Formula & Symmetry & System & Functional & Result \\
\hline
Mo6Al7 & R-3m & +1% uniaxial strain along [0001] & DFT-HSE06 & density of states within about 0.4 eV of the Fermi level 0.434 states/eV per atom \\
PtSn₄ & P3₁21 & - & DFT-r2SCAN & density of states within about 0.4 eV of the Fermi level 0.372 states/eV per atom; shear modulus (Hill average) 29.31 GPa; Young's modulus (Hill average) 77.48 GPa; elastic constant C11 110.7 GPa; elastic constant C12 58.20 GPa; elastic constant C13 50.98 GPa \\
NbWS₅ & P2₁/m & with the lattice vectors of NbWSe₅ & DFT-HSE06 & density of states within about 0.4 eV of the Fermi level 0.095 states/eV per atom \\
FePd₅Sb & P4/mmm & uniaxial ε_[110] = -2.25%, ε_⊥ = 0 & HSEsol & density of states within about 0.4 eV of the Fermi level 0.196 states/eV per atom; largest spin moment on one atom 3.916 μB \\